Calculated properties

## Al2Bi2Na2O7 (space group P-3)
r²SCAN results
energy of formation: -2.18 eV per atom

## Gd2AuGe6 (space group C2/m)
r²SCAN results
density: 8.47 g/cm³
energy above competing phases: 28 meV/atom
cohesive energy: 4.35 eV/atom
states at Fermi level: 0.28 per eV per atom

## B2Be5F16 (space group P-4)
r²SCAN results
calculated least direct gap: 9.12 eV

## BIr2Pt5 (space group P-6m2)
r²SCAN results
volume: 14.0 Å³ per atom

## KAg2NbS4 (space group Ama2)
HSEsol results
calculated band gap: 2.78 eV

## CaGeO3 (space group R-3c)
HSE06 results
calculated least direct gap: 3.83 eV

## InSbSe6Si2 (space group R3)
rev-vdW-DF2 results
energy of formation: -0.40 eV per atom

## CdMnTe2 (space group I-42d)
r2SCAN+rVV10 results
net moment: 0.00 μB per atom

## AlB8Nb2V (space group P6/mmm)
r²SCAN results
energy of formation: -0.58 eV per atom

## Cl6ReTl2 (space group Fm-3m)
r2SCAN+rVV10 results
density: 5.81 g/cm³
energy above competing phases: -108 meV/atom
cohesive energy: 3.45 eV/atom

## FHfN (space group P4/nmm)
GGA-PBE results
energy of formation: -2.50 eV per atom

## Mg3S2Te (space group Cmc2_1)
r²SCAN results
net moment: 0.00 μB per atom

## FeP2W (space group P2_1/m), spin-unpolarized
r²SCAN results
density: 9.56 g/cm³
cohesive energy: 5.18 eV/atom
states at Fermi level: 0.549 per eV per atom

## CNRbS (space group R3m)
r²SCAN results
energy of formation: -0.47 eV per atom
lab value: CNRbS (Pbcm): formation enthalpy -54 kcal/mol (298 K)

## H4Ni2Th (space group P6/mmm)
r²SCAN results
volume: 9.5 Å³ per atom

## Br2Cl2O4Si3 (space group I4_1)
r²SCAN results
calculated least direct gap: 6.10 eV